Relaxed structures from a DFT study of these cases:
- Sc in place of one Ru atom in the top plane of the stepped Ru(10-15) surface
- Sc in place of one Ru atom 0.8 Å below the stepped Ru(10-15) surface
- Sc in place of one Ru atom 2.3 Å below the stepped Ru(10-15) surface
- Sc in place of one Ru atom 3.9 Å below the stepped Ru(10-15) surface

They can include metastable forms, forms that only their symmetry keeps from distorting, and reference structures, such as a clean host or a free molecule. Many lattices were held, and may come from another functional. Learned potentials proposed many of the starting structures, and made any amorphous part.

A slab (77 Ru and 1 Sc atoms), relaxed in rev-vdW-DF2 with the first 21 atoms held:
78
Lattice="12.5576 0 0 -0.8766 8.0795 0 0 0 23.3" pbc="T T F"
Ru 1.042 0.113 5.5
Ru 0.75 2.806 5.5
Ru 0.458 5.499 5.5
Ru 6.737 2.093 5.634
Ru 6.444 4.787 5.634
Ru 6.152 7.48 5.634
Ru 11.262 1.222 6.303
Ru 10.97 3.915 6.303
Ru 10.678 6.608 6.303
Ru 4.691 0.509 6.437
Ru 4.399 3.202 6.437
Ru 4.107 5.895 6.437
Ru 8.925 2.331 7.106
Ru 8.632 5.024 7.106
Ru 8.34 7.717 7.106
Ru 2.354 1.618 7.24
Ru 2.061 4.311 7.24
Ru 1.769 7.004 7.24
Ru 6.879 0.746 7.909
Ru 6.587 3.439 7.909
Ru 6.295 6.133 7.909
Ru 0.291 0.031 7.945
Ru 0.002 2.725 7.945
Ru -0.291 5.415 7.945
Ru 4.543 1.855 8.668
Ru 4.242 4.547 8.663
Ru 3.958 7.241 8.669
Ru 10.529 1.144 8.793
Ru 10.239 3.836 8.793
Ru 9.946 6.53 8.792
Ru 2.49 0.27 9.489
Ru 2.206 2.965 9.493
Ru 1.912 5.655 9.494
Ru 8.196 2.254 9.613
Ru 7.901 4.945 9.62
Ru 7.613 7.637 9.614
Ru -0.439 6.764 10.249
Ru 0.14 1.376 10.251
Ru -0.139 4.071 10.253
Ru 6.149 0.666 10.44
Ru 5.851 3.362 10.429
Ru 5.559 6.05 10.428
Ru 10.373 2.487 11.095
Ru 10.084 5.183 11.092
Ru 9.791 7.877 11.093
Ru 3.799 1.767 11.212
Ru 3.518 4.467 11.247
Ru 3.213 7.166 11.213
Ru 8.349 0.907 11.896
Ru 8.05 3.602 11.903
Ru 7.758 6.287 11.902
Ru 1.756 0.189 12.019
Ru 1.451 2.885 12.011
Ru 1.16 5.572 12.011
Ru 6.008 2.032 12.703
Ru 5.692 4.706 12.721
Ru 5.428 7.383 12.703
Ru 11.986 1.304 12.813
Ru 11.699 3.999 12.809
Ru 11.403 6.688 12.812
Ru 3.922 0.425 13.528
Ru 3.627 3.107 13.496
Ru 3.336 5.818 13.495
Ru 9.333 5.101 13.647
Ru 9.618 2.415 13.665
Ru 9.035 7.786 13.662
Ru 1.561 1.53 14.235
Ru 1.301 4.227 14.228
Ru 0.975 6.915 14.236
Ru 7.597 0.825 14.362
Ru 7.329 3.5 14.362
Ru 7.034 6.236 14.362
Ru 11.877 2.662 14.957
Ru 11.59 5.34 14.961
Ru 11.283 8.04 14.957
Ru 5.341 1.882 15.115
Ru 4.744 7.39 15.114
Sc 4.855 4.615 15.454

A slab (77 Ru and 1 Sc atoms), relaxed in rev-vdW-DF2 with the first 21 atoms held:
78
Lattice="12.5576 0 0 -0.8766 8.0795 0 0 0 23.3" pbc="T T F"
Ru 1.042 0.113 5.5
Ru 0.75 2.806 5.5
Ru 0.458 5.499 5.5
Ru 6.737 2.093 5.634
Ru 6.444 4.787 5.634
Ru 6.152 7.48 5.634
Ru 11.262 1.222 6.303
Ru 10.97 3.915 6.303
Ru 10.678 6.608 6.303
Ru 4.691 0.509 6.437
Ru 4.399 3.202 6.437
Ru 4.107 5.895 6.437
Ru 8.925 2.331 7.106
Ru 8.632 5.024 7.106
Ru 8.34 7.717 7.106
Ru 2.354 1.618 7.24
Ru 2.061 4.311 7.24
Ru 1.769 7.004 7.24
Ru 6.879 0.746 7.909
Ru 6.587 3.439 7.909
Ru 6.295 6.133 7.909
Ru 0.292 0.03 7.947
Ru 0.001 2.724 7.947
Ru -0.29 5.417 7.948
Ru 4.534 1.854 8.658
Ru 4.244 4.55 8.658
Ru 3.952 7.238 8.658
Ru 10.528 1.146 8.791
Ru 10.236 3.835 8.791
Ru 9.945 6.529 8.794
Ru 2.495 0.271 9.488
Ru 2.201 2.962 9.49
Ru 1.918 5.658 9.499
Ru 8.193 2.252 9.622
Ru 7.892 4.947 9.61
Ru 7.6 7.634 9.61
Ru 0.144 1.378 10.252
Ru -0.149 4.07 10.255
Ru -0.437 6.764 10.252
Ru 6.14 0.663 10.418
Ru 5.846 3.364 10.417
Ru 5.563 6.052 10.449
Ru 10.372 2.491 11.092
Ru 10.08 5.184 11.078
Ru 9.787 7.873 11.077
Ru 3.794 1.773 11.233
Ru 3.506 4.469 11.222
Ru 3.214 7.16 11.224
Ru 8.334 0.895 11.9
Ru 8.04 3.605 11.899
Ru 7.729 6.288 11.932
Ru 1.751 0.19 12.011
Ru 1.46 2.884 12.014
Ru 1.173 5.576 12.011
Ru 5.984 2.012 12.686
Ru 5.722 4.72 12.703
Ru 5.433 7.389 12.704
Ru 11.983 1.297 12.814
Ru 11.691 4.004 12.818
Ru 11.398 6.691 12.82
Ru 3.913 0.431 13.528
Ru 3.624 3.109 13.527
Ru 3.353 5.81 13.52
Ru 9.377 5.073 13.605
Ru 9.081 7.831 13.603
Ru 9.612 2.406 13.671
Ru 1.564 1.535 14.223
Ru 1.272 4.228 14.228
Ru 0.992 6.914 14.225
Ru 7.558 0.885 14.353
Ru 7.281 3.452 14.353
Sc 7.2 6.232 14.862
Ru 11.871 2.653 14.961
Ru 11.591 5.355 14.975
Ru 11.31 8.04 14.973
Ru 5.321 1.937 15.116
Ru 5.005 4.621 15.103
Ru 4.715 7.326 15.103

A slab (77 Ru and 1 Sc atoms), relaxed in rev-vdW-DF2 with the first 21 atoms held:
78
Lattice="12.5576 0 0 -0.8766 8.0795 0 0 0 23.3" pbc="T T F"
Ru 1.042 0.113 5.5
Ru 0.75 2.806 5.5
Ru 0.458 5.499 5.5
Ru 6.737 2.093 5.634
Ru 6.444 4.787 5.634
Ru 6.152 7.48 5.634
Ru 11.262 1.222 6.303
Ru 10.97 3.915 6.303
Ru 10.678 6.608 6.303
Ru 4.691 0.509 6.437
Ru 4.399 3.202 6.437
Ru 4.107 5.895 6.437
Ru 8.925 2.331 7.106
Ru 8.632 5.024 7.106
Ru 8.34 7.717 7.106
Ru 2.354 1.618 7.24
Ru 2.061 4.311 7.24
Ru 1.769 7.004 7.24
Ru 6.879 0.746 7.909
Ru 6.587 3.439 7.909
Ru 6.295 6.133 7.909
Ru 0.293 0.023 7.942
Ru -0.001 2.73 7.942
Ru -0.292 5.416 7.955
Ru 4.539 1.854 8.663
Ru 4.246 4.55 8.659
Ru 3.956 7.239 8.662
Ru 10.537 1.142 8.811
Ru 10.243 3.841 8.784
Ru 9.952 6.527 8.784
Ru 2.499 0.269 9.496
Ru 2.204 2.964 9.494
Ru 1.918 5.658 9.495
Ru 8.178 2.248 9.611
Ru 7.896 4.942 9.606
Ru 7.597 7.641 9.609
Ru 0.164 1.378 10.199
Ru -0.145 4.054 10.263
Ru -0.44 6.777 10.264
Ru 6.161 0.664 10.437
Ru 5.857 3.363 10.428
Ru 5.555 6.049 10.43
Ru 10.34 2.51 11.046
Ru 9.762 7.845 11.047
Ru 10.082 5.183 11.084
Ru 3.796 1.77 11.242
Ru 3.51 4.46 11.23
Ru 3.218 7.167 11.233
Ru 8.39 0.91 11.93
Ru 8.059 3.588 11.915
Ru 7.759 6.301 11.912
Ru 1.79 0.168 12.036
Ru 1.495 2.906 12.036
Ru 1.16 5.572 12.018
Ru 6.016 2.015 12.696
Ru 5.71 4.706 12.698
Ru 5.431 7.396 12.697
Sc 11.956 1.298 12.843
Ru 11.691 4.044 12.838
Ru 11.413 6.638 12.84
Ru 3.642 3.117 13.547
Ru 3.345 5.808 13.531
Ru 3.929 0.423 13.553
Ru 9.367 5.105 13.614
Ru 9.576 2.445 13.767
Ru 9.003 7.746 13.765
Ru 1.281 4.22 14.234
Ru 0.99 6.916 14.236
Ru 1.601 1.534 14.264
Ru 7.57 0.818 14.371
Ru 7.258 3.507 14.377
Ru 6.967 6.207 14.374
Ru 11.797 2.693 15.008
Ru 11.615 5.347 15.013
Ru 11.226 7.983 15.007
Ru 5.32 1.935 15.118
Ru 5.028 4.633 15.123
Ru 4.734 7.322 15.117

A slab (77 Ru and 1 Sc atoms), relaxed in rev-vdW-DF2 with the first 21 atoms held:
78
Lattice="12.5576 0 0 -0.8766 8.0795 0 0 0 23.3" pbc="T T F"
Ru 1.042 0.113 5.5
Ru 0.75 2.806 5.5
Ru 0.458 5.499 5.5
Ru 6.737 2.093 5.634
Ru 6.444 4.787 5.634
Ru 6.152 7.48 5.634
Ru 11.262 1.222 6.303
Ru 10.97 3.915 6.303
Ru 10.678 6.608 6.303
Ru 4.691 0.509 6.437
Ru 4.399 3.202 6.437
Ru 4.107 5.895 6.437
Ru 8.925 2.331 7.106
Ru 8.632 5.024 7.106
Ru 8.34 7.717 7.106
Ru 2.354 1.618 7.24
Ru 2.061 4.311 7.24
Ru 1.769 7.004 7.24
Ru 6.879 0.746 7.909
Ru 6.587 3.439 7.909
Ru 6.295 6.133 7.909
Ru -0.011 2.73 7.945
Ru -0.303 5.411 7.945
Ru 0.295 0.029 7.956
Ru 4.243 4.548 8.622
Ru 4.531 1.864 8.673
Ru 3.949 7.23 8.673
Ru 10.519 1.143 8.796
Ru 10.241 3.833 8.797
Ru 9.944 6.533 8.794
Ru 2.492 0.271 9.492
Ru 2.173 2.956 9.467
Ru 1.876 5.658 9.468
Ru 8.195 2.26 9.619
Ru 7.895 4.944 9.619
Ru 7.612 7.632 9.618
Ru 0.133 1.37 10.257
Ru -0.136 4.072 10.26
Ru -0.447 6.766 10.256
Ru 6.131 0.665 10.446
Ru 5.896 3.343 10.428
Ru 5.6 6.08 10.427
Ru 10.372 2.484 11.095
Ru 10.075 5.183 11.095
Ru 9.783 7.877 11.095
Ru 3.792 1.726 11.251
Sc 3.535 4.473 11.299
Ru 3.196 7.21 11.251
Ru 8.335 0.903 11.911
Ru 8.058 3.602 11.917
Ru 7.766 6.289 11.916
Ru 1.75 0.189 12.029
Ru 1.418 2.872 12.039
Ru 1.123 5.578 12.04
Ru 6.001 2.026 12.715
Ru 5.419 7.388 12.716
Ru 11.976 1.302 12.83
Ru 11.682 3.995 12.833
Ru 5.758 4.711 12.767
Ru 11.389 6.689 12.833
Ru 3.931 0.426 13.562
Ru 9.057 7.799 13.645
Ru 9.634 2.401 13.652
Ru 3.635 3.104 13.672
Ru 9.341 5.104 13.655
Ru 3.341 5.825 13.671
Ru 1.555 1.534 14.245
Ru 1.272 4.224 14.245
Ru 0.971 6.912 14.246
Ru 7.566 0.822 14.376
Ru 7.313 3.496 14.39
Ru 7.014 6.231 14.39
Ru 11.87 2.652 14.986
Ru 11.58 5.349 14.988
Ru 11.277 8.04 14.988
Ru 5.36 1.933 15.148
Ru 4.773 7.335 15.149
Ru 5.066 4.634 15.157
